Within DD-r2SCAN, the vacancy-hydrogen pair (v<sub>Ga</sub>–H<sub>i</sub>) in zinc-blende gallium(III) arsenide (F-43m, No. 216) (overall spin moment 1 μB when the defect charge is -1, 0 μB when it is -2) is found to have a mass-weighted displacement ΔQ between the charge states (-1/-2) of 2.28 amu^½ Å and a largest displacement of an atom between the charge states (-1/-2) of 0.10 Å. Within DD-r2SCAN, Nb on Hf's site next to interstitial H in monoclinic HfO2 (P21/c) (net spin 1 μB at charge +1 and 0 μB at charge 0, in a metastable form at charge +1) is found to have a mass-weighted displacement ΔQ between the charge states (+1/0) of 4.69 amu^½ Å and a largest displacement of an atom between the charge states (+1/0) of 1.14 Å.